Computed values

zinc-blende GaAs (F-43m), Be on Ga's site next to Si on Ga's site, charge 0, atom: As with 1 Be at 2.34 Å, 1 Si at 2.39 Å and 2 Ga at 2.48 Å, 2.3 Å from the defect by HSE06 ΔSCF on r2SCAN geometries (remark: such values missed their lab check; one k-point can split like atoms by about 0.3 eV) => As 3d binding energy shift with respect to the pristine bulk 0.17 eV
CuAu-I ordered As2GaIn (P-4m2, tetragonal), complex formed by a Si atom occupying a Ga lattice site and a Zn atom occupying a Ga lattice site, In and Ga in alternate (001) planes (the real alloy is mostly random), charge 0, atom: As with 1 Si at 2.37 Å, 1 Zn at 2.53 Å and 2 In at 2.64 Å, 2.4 Å from the defect by r2SCAN ΔSCF (remark: such values missed their lab check; one k-point can split like atoms by about 0.3 eV) => As 3d binding energy shift with respect to the pristine bulk 0.08 eV, initial-state contribution to the As 3d core-level shift relative to the perfect crystal 0.04 eV, final-state term of the As 3d CLS (referenced to the defect-free bulk) 0.04 eV